formula; case; method; remark; Gibbs free energy barrier at 25 °C (largest rise from the reactants or any preceding minimum) [kJ/mol]
Si-Cl bond breaking in Si(OH)3-Cl (etch species: HF2⁻, solvent: water); extra explicit waters: 3, etchant: 1 M, mechanism: direct (no adduct), path: alternative to the lowest found; LC-ωPBE-D3(BJ)/SMD//B3LYP-D4; this method missed its lab check; 43.3